- beryllium–hafnium neutral-atom pair in isolation, lowest electronic state found, classical scattering, repulsive part of the potential, Hf projectile on a stationary Be target, lab-frame energy: scalar-relativistic r²SCAN (remark: not checked against measurements) nuclear stopping cross section (at 2081 eV) 447 eV Å², nuclear stopping cross section (at 6242 eV) 748 eV Å², nuclear stopping cross section (at 20805 eV) 1160 eV Å², nuclear stopping cross section (at 62416 eV) 1540 eV Å²
- magnesium–zinc neutral-atom pair in isolation, lowest electronic state found, classical scattering, repulsive part of the potential, Zn projectile on a stationary Mg target, lab-frame energy: scalar-relativistic r²SCAN (remark: not checked against measurements) nuclear stopping cross section (at 369 eV) 421 eV Å², nuclear stopping cross section (at 1107 eV) 748 eV Å², nuclear stopping cross section (at 3690 eV) 1200 eV Å², nuclear stopping cross section (at 11070 eV) 1650 eV Å²
- an isolated pair of neutral Ga and Br atoms, lowest electronic state found, classical scattering by the repulsive part of the potential, Br striking Ga at rest, by laboratory energy: scalar-relativistic r²SCAN (remark: not checked against measurements) nuclear stopping cross section (at 215 eV) 419 eV Å², nuclear stopping cross section (at 644 eV) 780 eV Å², nuclear stopping cross section (at 2146 eV) 1460 eV Å², nuclear stopping cross section (at 6438 eV) 2270 eV Å²
- magnesium–iron neutral-atom pair in isolation, lowest electronic state found, classical scattering, repulsive part of the potential, Mg projectile on a stationary Fe target, lab-frame energy: scalar-relativistic r²SCAN (remark: not checked against measurements) nuclear stopping cross section (at 144 eV) 173 eV Å², nuclear stopping cross section (at 431 eV) 296 eV Å², nuclear stopping cross section (at 1435 eV) 456 eV Å², nuclear stopping cross section (at 4306 eV) 628 eV Å²
- an isolated pair of neutral He and Be atoms, lowest electronic state found, classical scattering by the repulsive part of the potential, He striking Be at rest, by laboratory energy: scalar-relativistic r²SCAN (remark: not checked against measurements) nuclear stopping cross section (at 144 eV) 33.5 eV Å², nuclear stopping cross section (at 433 eV) 34.5 eV Å², nuclear stopping cross section (at 1444 eV) 25.9 eV Å²
- aluminum–iridium neutral-atom pair in isolation, lowest electronic state found, classical scattering, repulsive part of the potential, Ir projectile on a stationary Al target, lab-frame energy: scalar-relativistic r²SCAN (remark: not checked against measurements) nuclear stopping cross section (at 812 eV) 671 eV Å², nuclear stopping cross section (at 2437 eV) 1250 eV Å², nuclear stopping cross section (at 8124 eV) 2180 eV Å², nuclear stopping cross section (at 24372 eV) 3310 eV Å²
- an isolated pair of neutral Ca and Fe atoms, lowest electronic state found, classical scattering by the repulsive part of the potential, Ca striking Fe at rest, by laboratory energy: scalar-relativistic r²SCAN (remark: not checked against measurements) nuclear stopping cross section (at 172 eV) 245 eV Å², nuclear stopping cross section (at 515 eV) 449 eV Å², nuclear stopping cross section (at 1718 eV) 816 eV Å², nuclear stopping cross section (at 5153 eV) 1190 eV Å²
- an isolated pair of neutral Y and Os atoms, lowest electronic state found, classical scattering by the repulsive part of the potential, Os striking Y at rest, by laboratory energy: scalar-relativistic r²SCAN (remark: not checked against measurements) nuclear stopping cross section (at 314 eV) 650 eV Å², nuclear stopping cross section (at 942 eV) 1320 eV Å², nuclear stopping cross section (at 3140 eV) 2590 eV Å², nuclear stopping cross section (at 9419 eV) 4320 eV Å²
- nitrogen–molybdenum neutral-atom pair in isolation, lowest electronic state found, classical scattering, repulsive part of the potential, N projectile on a stationary Mo target, lab-frame energy: scalar-relativistic r²SCAN (remark: not checked against measurements) nuclear stopping cross section (at 115 eV) 62.1 eV Å², nuclear stopping cross section (at 344 eV) 116 eV Å², nuclear stopping cross section (at 1146 eV) 189 eV Å², nuclear stopping cross section (at 3438 eV) 251 eV Å²
- an isolated pair of neutral B and Ni atoms, lowest electronic state found, classical scattering by the repulsive part of the potential, B striking Ni at rest, by laboratory energy: scalar-relativistic r²SCAN (remark: not checked against measurements) nuclear stopping cross section (at 118 eV) 53.2 eV Å², nuclear stopping cross section (at 355 eV) 92.7 eV Å², nuclear stopping cross section (at 1184 eV) 138 eV Å², nuclear stopping cross section (at 3553 eV) 168 eV Å²
- germanium–lanthanum neutral-atom pair in isolation, lowest electronic state found, classical scattering, repulsive part of the potential, Ge projectile on a stationary La target, lab-frame energy: scalar-relativistic r²SCAN (remark: not checked against measurements) nuclear stopping cross section (at 152 eV) 346 eV Å², nuclear stopping cross section (at 457 eV) 639 eV Å², nuclear stopping cross section (at 1523 eV) 1170 eV Å², nuclear stopping cross section (at 4569 eV) 1860 eV Å²
- lithium–zinc neutral-atom pair in isolation, lowest electronic state found, classical scattering, repulsive part of the potential, Zn projectile on a stationary Li target, lab-frame energy: scalar-relativistic r²SCAN (remark: not checked against measurements) nuclear stopping cross section (at 1042 eV) 285 eV Å², nuclear stopping cross section (at 3126 eV) 429 eV Å², nuclear stopping cross section (at 10421 eV) 570 eV Å², nuclear stopping cross section (at 31262 eV) 660 eV Å²